First-principles data

The (0001) surface of beta-MoSi2 (P6222) (8.8 Å film) was studied in DFT-PBE, where its surface formation energy equals 2.03 J/m2.
Within DFT-PBEsol, a (100)-oriented surface of MgHg₂Zn₃O₆ (C2, monoclinic) (15.2 Å thick film) is found to have a surface formation energy of 0.64 J/m2.
A (010)-oriented surface of CoNiGeSi (Pmc2₁, orthorhombic) (17.5 Å thick film) was studied in RPBE (remark: doubtful: it includes the strain energy of another functional's geometry), where its surface formation energy equals 1.71 J/m2.
The (010) surface of SnGeO4 (Cmmm) (10.0 Å film) was studied in DFT-PBE, where its surface formation energy equals 1.00 J/m2.
Within DFT-PBEsol, the (0001) surface of ilmenite-type MgGeO3 (R-3) (18.3 Å film) is found to have a surface formation energy of 1.04 J/m2.
Within DFT (LDA), a (010)-oriented surface of C54-TiSi₂ (10.2 Å thick film) (remark: doubtful: it includes the strain energy of another functional's geometry) is found to have a surface formation energy of 2.38 J/m2.
Within DFT-PBEsol, a (110)-oriented surface of HgTe (F-43m, cubic) (14.0 Å thick film) is found to have a surface formation energy of 0.18 J/m2.
A (11-20)-oriented surface of BiPd (P6₃/mmc, hexagonal) (13.0 Å thick film) was studied in PET-OMAD-S (machine-learned potential), where its surface formation energy equals 0.79 J/m2.